When vacancy-mediated migration of Cd in TaN [P6̄m2, hexagonal] (substitutional on the N site, paired with V_N) is calculated with r2SCAN (remark: not checked against measurements; a structure wasn't relaxed in its final electronic state; activation energies built on it missed their lab check), the migration barrier (within the (001) plane) is 3.88 eV, the upper bound on the migration barrier (in all three dimensions) is 4.47 eV and the top of the highest hop in which the guest moves (above the lowest guest-vacancy pair) is 1.50 eV.
We ran optB86b-vdW on r²SCAN geometries on Ti diffusing interstitially in NiSi₂ [Fm3̄m, cubic] (remark: not checked against measurements; a lower path may be missing) and found that its migration barrier (in all three dimensions) is 4.57 eV and its solution energy at the highest saddle (against bulk Ti) is 3.92 eV.
We ran optB86b-vdW on r²SCAN geometries on vacancy-mediated migration of K in TiSi₂ [Cmcm, orthorhombic] (on the Si site, paired with a V_Si, axes a < c < b) (remark: not checked against measurements; activation energies built on it missed their lab check) and found that its migration barrier (along [100]) is 1.91 eV, its upper bound on the migration barrier (within the (010) plane) is 2.10 eV, its upper bound on the migration barrier (in all three dimensions) is 3.31 eV and its top of the highest hop in which the guest moves (above the lowest guest-vacancy pair) is 1.91 eV.
We ran PBEsol on Mo diffusing interstitially in quartz-type GeO₂ (path: the lowest for long-range travel along one line, charge +2) (remark: not checked against measurements) and found that its migration barrier is 1.41 eV.